Computed values

Formula	Space group	Functional	Result
rhombohedral InCrO$_3$	R-3, rhombohedral	r2SCAN+U	average net Bader charge per In atom 1.94 e; average net Bader charge per Cr atom 1.88 e; average net Bader charge per O atom -1.27 e
C13H12AgN3S2	P-1, No. 2	r2SCAN+rVV10 shifted to the HSE06 gap	refractive index at 589 nm in a direction 36° from the b axis 1.83; RI at 589 nm (46° from the c axis) 1.94; RI at 589 nm (vibration direction 30° from a) 1.98